Calculated properties

[r2SCAN+U] CaCr2HfO6 [R3]: magnetic moment = 0.00 μB per atom
[r2SCAN+U] AgNpBr5 [C2/c]: magnetic moment = 0.00 μB per atom
[r2SCAN+rVV10] Tl2Cr2TiSe6 [C2/m]: magnetic moment = 0.55 μB per atom
[r2SCAN meta-GGA] Cu3Mn3Se8 [R-3m]: magnetic moment = 0.64 μB per atom